{"formula": "orthorhombic beryllium silicon nitride", "sg": "Pna21, orthorhombic", "xc": "vdW-DF3-opt2", "aggregate shear modulus [GPa]": 177, "E_iso [GPa]": 421, "Poisson coefficient ν in the isotropic approximation": 0.190, "elastic stiffness constant C11 [GPa]": 501, "elastic stiffness constant C12 [GPa]": 122, "elastic stiffness constant C13 [GPa]": 77.0}
{"formula": "indium monophosphide", "xc": "optB86b-vdW", "elastic stiffness constant C33 [GPa]": 89.3, "elastic stiffness constant C44 [GPa]": 41.0, "elastic stiffness constant C66 [GPa]": 41.0, "lab value": "C44 = 46 GPa (single crystal, 298 K)"}
{"formula": "monoclinic dibarium titanate", "xc": "revPBE+D3", "theoretical E_g (direct) [eV]": 4.51}
{"formula": "Nb2CAs MAX phase", "xc": "AM05", "remark": "without LO-TO splitting", "highest phonon wavenumber at q = 0 (without LO–TO splitting) [cm-1]": 633}